compound & theory & remark & relative energy of substitutional P, referenced to the most stable P state there [eV] & energy of the P_Rh–V_Rh pair relative to the most stable P state there [eV] & energy difference between the P interstitial or interstitialcy and the most stable state of P there [eV] \\
\hline
diffusion of P along the Σ11 (113)[1-10] symmetric tilt GB in fcc Rh & DFT-PBEsol & the same calculation in r2SCAN missed its lab check & 0.00 & 1.29 & 0.05 \\